DFT results

We ran r2SCAN+rVV10 on Al substituting for Mo at the coincidence interface of tetragonal MoSi2(110) with two sheets of graphene (substituting on the most compressed Mo site, one solute atom per 0.71 nm², matched at 4:13 surface cells, rotated by 13.9°, graphene strained by 2.1% and 1.8%) (remark: not checked against measurements; an idealized interface, with no sites tried inside the graphene) and found that its E_seg vs. substitutional solute in bulk MoSi2 (E_seg < 0: segregation favored) is -0.67 eV.

We ran RPBE on Mg substituting for Mo at the coincidence interface of tetragonal MoSi2(110) with Ti-terminated TiN(111) (one solute atom per 0.71 nm², matched at 4:9 surface cells, rotated by 0.1°, TiN strained by 0.9% and 0.6%) (remark: not checked against measurements; an idealized interface, with no sites tried inside the TiN) and found that its energy change on moving the solute from a substitutional site in bulk MoSi2 to the most stable segregation site is -1.25 eV.

We ran r2SCAN on P-for-Si substitution at the (211) twin boundary in C11b MoSi2 (substituting for Si 1.2 Å from the boundary plane, one solute atom per 0.85 nm²) (remark: not checked against measurements) and found that its E_seg vs. substitutional solute in bulk MoSi2 (E_seg < 0: segregation favored) is -0.35 eV.

When Ti substituting for Mo at the coincidence interface of tetragonal MoSi2(110) with Si-terminated 3C-SiC(111) (substituting for Mo 3.4 Å from the interface plane, one solute atom per 0.71 nm², matched at 4:9 surface cells, rotated by 0.1°, SiC strained by -2% and -2.3%) is calculated with r2SCAN (remark: not checked against measurements; an idealized interface, with no sites tried inside the SiC), the E_seg vs. substitutional solute in bulk MoSi2 (E_seg < 0: segregation favored) is -0.11 eV.